Calculated properties

NiAs-type FeSb (space group P63/mmc), (11-22)-oriented surface, top layer half a layer of Fe, then Sb, Fe and Sb by r²SCAN -> surface relaxation Δz of the outer Fe atoms (relative to the slab center, outward positive) -2.21 Å
BiZnSr2P (space group P21/m), substitutional La on the Sr site (La_Sr), 2e site (0.23, 0.25, 0.97) by r2SCAN+rVV10 with HSE06 band edges -> (+/0) defect level above the top of the valence band 0.65 eV, (+/0) defect level below the bottom of the conduction band 0.19 eV
ZnNi2Ge (space group Fm-3m), (110)-oriented surface, top layer ZnNi2Ge, then ZnNi2Ge by r²SCAN -> mean in-plane tensile surface stress 3.8 N/m
WOBr4 (space group I4), Se on Br's site by HSE -> (3+/+) defect level above the top of the valence band 0.56 eV, (3+/+) defect level below the bottom of the conduction band 1.24 eV, (+/-) defect level above the top of the valence band 1.34 eV, (+/-) defect level below the bottom of the conduction band 0.47 eV
diamond-cubic Si, migration of the Cu interstitial, q=0, unpaired electrons: 1 by RPA+ on HSE06's orbitals (remark: At the lowest form or the saddle a carrier is only weakly bound, and spreads over much of the supercell; HSE06's gap at that k-point is only 0.32 eV in one structure, and the RPA is unsure at small gaps; The program warned of gap_may_close and lost_moment) -> migration barrier in all three dimensions 0.24 eV
2-MnP4 (space group P-1), (010)-oriented surface, top layer P, then P and Mn, from the bulk band edges by HSE -> conduction band minimum below the vacuum level 4.7 eV
Cu2ZnO4 (space group Fd-3m), (100) surface, ending in half a plane of Zn over 2 O by r²SCAN -> vacuum work function 5.8 eV
high-temperature monoclinic BiPO4, (101)-oriented surface, top layer O, then O and BiP by r²SCAN -> position of filled surface states above the valence band edge 0.50 eV, unoccupied surface-state position below the conduction band edge 0.36 eV, mean in-plane tensile surface stress 1.1 N/m
AgLaOS (space group P4/nmm), (101)-oriented surface, top layer S, then AgO, from the bulk band edges by r²SCAN -> conduction band minimum below the vacuum level 3.6 eV
YbVO4 (space group I41/amd), (110) surface, ending in half a plane of O over half a plane of YbV, half a plane of O and 2 O by r²SCAN -> surface relaxation Δz of the outer O atoms (relative to the slab center, outward positive) 0.05 Å
hP16-WB3, (11-22)-oriented surface, top layer 3 B, then 2 W by r²SCAN -> vacuum work function 4.8 eV
Sn2RhLa (space group Cmcm), (131)-oriented surface, top layer Rh, then Sn by r²SCAN -> vacuum work function 3.9 eV
half-Heusler HfCoSb (space group F-43m), self-trapped electron by r²SCAN (remark: no self-trapped carrier was found) -> polaron self-trapping energy 0.00 eV
C8H7CoNO5 (space group P-1) by r2SCAN+rVV10 -> exfoliation energy 26.3 meV/Å^2, energy cost per atom of exfoliating a layer 52 meV atom⁻¹, ionization potential (IP) of the isolated layer 4.64 eV, monolayer electron affinity 2.73 eV
Ca2NF (space group Fd-3m), (210)-oriented surface, top layer Ca, then Ca2N2F2 by r²SCAN -> position of filled surface states above the valence band edge 0.57 eV, unoccupied surface-state position below the conduction band edge 1.45 eV, mean in-plane tensile surface stress 0.3 N/m
Zn2Sn2As3P (space group C2), O on As's site, site 4c at 0.25 0.74 0.78, in the growth that favours it most by r2SCAN+rVV10 with HSE06 band edges (remark: further charges may be stable) -> formation energy at the VBM for charge state +1 1.68 eV, formation energy at the VBM for charge state 0 2.13 eV, formation energy at the VBM for charge state -1 2.56 eV, formation energy at the VBM for charge state -2 4.01 eV, formation energy at the VBM for charge state -3 5.48 eV
Ca2Sb2S5 (space group P21/c), Sb self-interstitial (Sb_i) by HSE (remark: further charges may be stable) -> (0/-) defect level above the top of the valence band 1.81 eV, (0/-) defect level below the bottom of the conduction band 0.34 eV
Mg2CdZnSe4 (space group I-42m), Se vacancy by HSE -> (2+/0) defect level above the top of the valence band 1.53 eV, (2+/0) defect level below the bottom of the conduction band 1.19 eV
IrAs1.5Sb1.5 (space group Im-3), random mixed crystal by HSE -> calculated band-gap bowing 1.12 eV
Sr3Al3Ge2SbO14 (space group P321), F on O's site, site 2d at 1/3 2/3 0.82 by HSE -> (+/-) defect level above the top of the valence band 4.03 eV, (+/-) defect level below the bottom of the conduction band 1.44 eV
AlZn4Y5 (space group P4/mmm), (100)-oriented surface, top layer 5 Y, then Zn4Al by r²SCAN -> vacuum work function 3.1 eV
UTl2O2F4 (space group C2/m) by r2SCAN+rVV10 -> E_above_hull 0.0 meV atom⁻¹, cohesive energy (E_coh) 5.04 eV/atom, density ρ 8.05 g/cc, DFT+SOC formation energy -2.795 eV/atom
Ta6Sr3Si4O26 (space group P-62m), Ta antisite on the Si site (Ta_Si) by r2SCAN with HSE06 band edges (remark: further charges may be stable) -> number of unpaired electrons (q = +1) 0.00, number of unpaired electrons (q = 0) 1
Mo3.75Ta1.25Si3 (space group I4/mcm), random mixed crystal by r²SCAN -> V/N 15 Å^3/atom
C12H10Cl2CsN2O4 (space group P-1), C vacancy (V_C), 2i site, fractional coordinates 0.27, 0.86, 0.2, in equilibrium with the competing phases the host would decompose into by r2SCAN+rVV10 with HSE06 band edges -> midgap formation energy 1.19 eV
ordered Mg0.5Zn0.5S (space group Pmc21), Mg self-interstitial (Mg_i), at the chemical potential limit most favorable to the defect by r2SCAN with HSE06 band edges -> midgap formation energy 1.48 eV
Ga2SrO4 (space group P21/c), substitutional La on the Sr site (La_Sr), 4e (0.2, 0.15, 0.2), under optimal growth conditions for forming this defect by r2SCAN with HSE06 band edges -> midgap formation energy -0.90 eV
ordered CdTe0.875Se0.125 (space group F-43m), substitutional In on the Cd site (In_Cd), 16e site (0.13, 0.13, 0.13) by r2SCAN+rVV10 with HSE06 band edges -> (+/0) defect level above the top of the valence band 1.38 eV, (+/0) defect level below the bottom of the conduction band 0.01 eV
ordered Hf0.5Zr0.5O2 (space group Pc), O self-interstitial neighboring substitutional Si on the Hf site (O_i–Si_Hf), ordered mixed crystal by HSE (remark: the host may rearrange around O_i(+2)) -> binding energy E_b (> 0 is attractive) for (Si_Hf-O_i)^•• from Si_Hf^× + O_i^•• 1.53 eV
SmCu2Sn2 (space group P4/nmm), (102) surface, ending in Cu over Sm by r²SCAN -> γ_surf 0.9 J m-2
V3CrO9 (space group C2/c), (10-1)-oriented surface, top layer O, then O, from the bulk band edges by HSE -> ionization energy 9.8 eV
VBa2N3 (space group Cmce), N self-interstitial (N_i) by r2SCAN with HSE06 band edges (remark: further charges may be stable) -> number of unpaired electrons (q = +3) 0.00, number of unpaired electrons (q = +2) 1, number of unpaired electrons (q = +1) 2, number of unpaired electrons (q = 0) 1, number of unpaired electrons (q = -1) 0.00